DFT results

- W (110), bare, reaction [C6H5N]H* + Mo(NMe2)4 → [C6H5N]Mo(NMe2)3* + HNMe2 (Mo(NMe2)4 = tetrakis(dimethylamido)molybdenum) at a full inhibitor layer of aniline (bound by aniline → C6H6N* + ½ H2; 2.7 per nm²), less one molecule per cell,, supercell area 1.48 nm², p_gas = 10 Pa: transition-state theory on rev-vdW-DF2//r²SCAN+rVV10 (remark: not checked against measurements; its electronic state is in doubt; with estimated vibrations) log10 of the net rate per site in s⁻¹, ignoring competing reactions (150 °C) -9.1, log10 of the net rate per site in s⁻¹, ignoring competing reactions (250 °C) -8.5, log10 of the net rate per site in s⁻¹, ignoring competing reactions (350 °C) -8.1
- (101) surface of α-cristobalite SiO2 with 4.9 single Si-OH groups per nm², reaction Mo(PhEt)2 → Mo(PhEt)* + PhEt (Mo(PhEt)2 = bis(ethylbenzene)molybdenum), supercell area 1.63 nm², p_gas = 10 Pa: transition-state theory on optB88-vdW//r²SCAN+rVV10 (remark: r2SCAN+rVV10 missed its lab check on sticking probabilities; a lower path may exist; the adsorbed product is no minimum; the products lie above the transition state) log10 of the net rate per site in s⁻¹, ignoring competing reactions (150 °C) -21.1, log10 of the net rate per site in s⁻¹, ignoring competing reactions (250 °C) -16.2, log10 of the net rate per site in s⁻¹, ignoring competing reactions (350 °C) -13.0, log10 of the net rate per site in s⁻¹, ignoring competing reactions (450 °C) -10.7
- amorphous Ta2O5 with 4.7 OH per nm², carrying the product of Ru(chd)(CO)3 → Ru(chd)(CO)2* + CO, reaction Ru(chd)(CO)2* + H2 → Ru(chd)(CO)(H2)* + CO, 1.27 nm² cell, gas at 10 Pa: transition-state theory on rev-vdW-DF2//r²SCAN+rVV10 (remark: not checked against measurements; one patch of a glass that a learned potential made; the ligand could probably leave far faster unaided; the precursor's own reaction is doubtful; the slab has a lower form; with estimated vibrations) log10 of the net rate per site in s⁻¹, ignoring competing reactions (150 °C) -16.7, log10 of the net rate per site in s⁻¹, ignoring competing reactions (250 °C) -12.8, log10 of the net rate per site in s⁻¹, ignoring competing reactions (350 °C) -10.1, log10 of the net rate per site in s⁻¹, ignoring competing reactions (450 °C) -8.2
- Ge(100) (2×1) reconstructed surface with every dimer atom capped by one H, HfCl4 adsorbed, in-plane cell area 1.28 nm²: transition-state theory on ωB97M-V//r²SCAN+rVV10 (remark: not checked against measurements) Arrhenius activation energy of molecular desorption (250 °C) 0.57 eV, log10 of the rate constant of molecular desorption in s⁻¹ (150 °C) 9.5, log10 of the rate constant of molecular desorption in s⁻¹ (250 °C) 10.8, log10 of the rate constant of molecular desorption in s⁻¹ (350 °C) 11.7, log10 of the rate constant of molecular desorption in s⁻¹ (450 °C) 12.3
- Co (0001), bare, reaction Ru(PhEt)(Et-chd) → Ru(PhEt)* + Et-chd* (Ru(PhEt)(Et-chd) = (1-ethyl-1,4-cyclohexadiene)(ethylbenzene)ruthenium), in-plane cell area 1.47 nm²: r²SCAN+rVV10 (remark: this method missed its lab check on barriers; from a constrained structure, not a true saddle) transition-state energy (relative to the separated reactants) -1.30 eV
- bare TiN(100) surface, reaction Ru(acac)2(CO)2 → C12H13O6Ru* + H* (by C-H scission, with the H going to the surface's N; Ru(acac)2(CO)2 = bis(acetylacetonato)dicarbonylruthenium), supercell area 1.78 nm², p_gas = 10 Pa: transition-state theory on r²SCAN+rVV10 (remark: this method missed its lab check on sticking probabilities) log10 of the reverse rate constant in s⁻¹ (250 °C) 7.5
- amorphous MoO3 with 4.1 OH per nm² (a model of molybdenum's native oxide), carrying the product of O-H* + Ru(dmpd)2 → O-Ru(dmpd)* + Hdmpd, reaction Ru(dmpd)* + H2 → RuH* + Hdmpd, 1.46 nm² cell: HSE06-D3(BJ)//r²SCAN+rVV10 (remark: not checked against measurements; its electronic state is in doubt; one patch of a glass that a learned potential made; the precursor's own reaction is doubtful) reaction energy (from the separated reactants to the separated products) 2.13 eV
- Ru (0001), bare, reaction C3H4F3S* → C3H4F3* + S* at a full inhibitor layer of CF3C2H4SH (bound by CF3C2H4SH → C3H4SF3* + ½ H2; 5.7 per nm²), in-plane cell area 1.57 nm²: transition-state theory on optB88-vdW//r²SCAN+rVV10 (remark: r2SCAN+rVV10 missed its lab check on layers' densities and losses; the loss may only thin the layer; the product can fall back, so it assumes a further step that takes 1 s; the products may lie far above their lowest places; with estimated vibrations) log10 of the net rate per site in s⁻¹, ignoring competing reactions (150 °C) -3.3, log10 of the net rate per site in s⁻¹, ignoring competing reactions (250 °C) -2.7, log10 of the net rate per site in s⁻¹, ignoring competing reactions (350 °C) -2.3, log10 of the net rate per site in s⁻¹, ignoring competing reactions (450 °C) -2.1